Calculated properties

* AbbA-BccB-CaaC-BccB-stacked 4-layer GaSe, sites lettered from the bottom, anions in capitals: r²SCAN+rVV10 vdW gap d_vdW between layers 1 and 2 from the bottom (atomic plane to atomic plane) 3.311 Å, vdW gap d_vdW between layers 2 and 3 from the bottom (atomic plane to atomic plane) 3.306 Å, vdW gap d_vdW between layers 3 and 4 from the bottom (atomic plane to atomic plane) 3.311 Å